[PBE0] Mg4SSeTe2 (space group Pm), Br_Se defect, 1 in 4 (remark: doubtful): net μ_spin per cell = 0.000 μB, largest on-site spin moment = 0.000 μB
[GGA-PBEsol] ordered Al1.5Ga0.5O3 (space group R3), Zn_Ga defect, 1 in 4: net μ_spin per cell = 1 μB, largest on-site spin moment = 0.119 μB
[DFT-LDA] Sb2Se2Te, Si_Sb defect (next to 6 Se) in a sheet, under -1.6% of biaxial strain in its plane, 12.5% Si (remark: doubtful): net μ_spin per cell = 0.332 μB, largest on-site spin moment = 0.048 μB
[HSE06 hybrid DFT] La2Y2N3F3 (space group Pm), Sr_La defect (next to 4 F and 3 N), 25% Sr (remark: doubtful): net μ_spin per cell = 0.500 μB, largest on-site spin moment = 0.093 μB
[r2SCAN meta-GGA] MnSe (space group R-3m), Al_Mn defect, 1 in 14: net μ_spin per cell = 4 μB, largest on-site spin moment = 4.370 μB
[PW91] ZrTi2S6 (space group P-3m1), Br_S defect (site 2 of 3), 16.7% Br (remark: doubtful): net μ_spin per cell = 0.000 μB, largest on-site spin moment = 0.000 μB
[GGA-PBE] BaSrTi2O6 (space group Pm), neutral O vacancy (site 1 of 4), 30-atom cell (remark: doubtful): net μ_spin per cell = 0.190 μB, largest on-site spin moment = 0.147 μB
[DFT-LDA] H4FeMnO4 (space group P2/m), Cu_Mn defect, 1 in 4 (remark: not the ground state): net μ_spin per cell = 32 μB, largest on-site spin moment = 4.562 μB
[GGA-PBEsol] CePd2Si2 (space group I4/mmm), Al substituting for Si, under -1.6% of biaxial strain in the (001) plane, 1 in 10 (remark: doubtful): net μ_spin per cell = 1.058 μB
[r2SCAN+D4] Cd3SSe2 (space group Cm), neutral Cd vacancy (site 6 of 6), 36-atom cell (remark: doubtful: the moment doesn't fit the electron count, so bands are partly filled on this k-mesh): net μ_spin per cell = 1.244 μB, largest on-site spin moment = 0.264 μB
[DFT-LDA] In2Al5As7 (space group I-4m2), neutral As vacancy (site 2 of 4), 28-atom cell (remark: doubtful): net μ_spin per cell = 0.000 μB, largest on-site spin moment = 0.000 μB
[mBJ] ordered AlP0.5As0.5 (space group R3m), Pb_Al defect (next to 1 As and 3 P), under -1.2% of biaxial strain in the (0001) plane ({111} on the underlying cubic axes), 1 in 14: net μ_spin per cell = 1 μB, largest on-site spin moment = 0.125 μB
[HSEsol] zinc-blende SnC, B_Sn defect, 12.5% B (remark: doubtful): net μ_spin per cell = 0.408 μB, largest on-site spin moment = 0.033 μB
[GGA-PBEsol] YInO3 (space group R32), V_In^0 defect, 30-atom cell: net μ_spin per cell = 2.999 μB, largest on-site spin moment = 0.455 μB
[GGA-PBEsol] Sc2InAl2N5 (space group R3m), V_Al^0 defect (site 1 of 2), 40-atom cell (remark: doubtful: the moment doesn't fit the electron count, so bands are partly filled on this k-mesh): net μ_spin per cell = 1.416 μB, largest on-site spin moment = 0.180 μB
[GGA-PBEsol] LaSi2NbO8 (space group I-4m2), Fe_Si defect (site 1 of 2), 1 in 8: net μ_spin per cell = 2 μB, largest on-site spin moment = 1.444 μB
[GGA-PBE] Ta2O5 (space group Cmmm), Ti_Ta defect, 1 in 8 (remark: doubtful): net μ_spin per cell = 0.275 μB, largest on-site spin moment = 0.025 μB
[PBE+D3(BJ)] ordered MoS1.5Se0.5 (space group P3m1), V_Mo^0 defect (next to 6 S), 24-atom cell (remark: doubtful: the moment doesn't fit the electron count, so bands are partly filled on this k-mesh): net μ_spin per cell = 1.811 μB, largest on-site spin moment = 0.250 μB
[GGA-PBEsol] Ga2AlP2As (space group Imm2), V_Ga^0 defect (next to 4 P), 30-atom cell: net μ_spin per cell = 1.054 μB, largest on-site spin moment = 0.077 μB
[PBE+D3(BJ)] AlN, V_N^0 defect in a sheet, 32-atom cell: net μ_spin per cell = 1 μB, largest on-site spin moment = 0.288 μB
[r2SCAN meta-GGA] hexagonal perovskite RbNiCl3, V_Cl^0 defect, 30-atom cell: net μ_spin per cell = 11 μB, largest on-site spin moment = 1.576 μB
[revPBE] ordered Mg0.5Zn0.5O (space group R-3m), Ni_Zn defect, 1 in 7: net μ_spin per cell = 2 μB, largest on-site spin moment = 1.551 μB
[GGA-PBEsol] cubic La2O3 (space group Ia-3), neutral La vacancy (site 2 of 2), 40-atom cell: net μ_spin per cell = 3 μB, largest on-site spin moment = 0.174 μB
[GGA-PBEsol] BaPbF6 (space group R-3m), F_i^0 defect, under +1.6% of biaxial strain in the (0001) plane, 24-atom cell: net μ_spin per cell = 1 μB, largest on-site spin moment = 0.361 μB